gaseous SbCl3(PMe3)⁻ (doublet, anion of: trichloro(trimethylphosphine)antimony) was studied in ωB97X-D3(BJ), where its zero-point energy equals 3.220 eV.

Within ωB97X-D3(BJ), gaseous CoCp(CO)(thf) (name: carbonyl(cyclopentadienyl)(tetrahydrofuran)cobalt) (remark: a ground state's spin is unsure) is found to have a zero-point energy of 5.745 eV.

gaseous Mo(C2Me2)(CO)5⁻ (doublet, in loosely held pieces, anion of: (2-butyne)pentacarbonylmolybdenum) was studied in ωB97X-D3(BJ), where its zero-point energy equals 3.423 eV.

gaseous BCl2(NiPr2) (name: dichloro(diisopropylamino)borane) was studied in ωB97X-D3(BJ), where its zero-point energy equals 5.581 eV.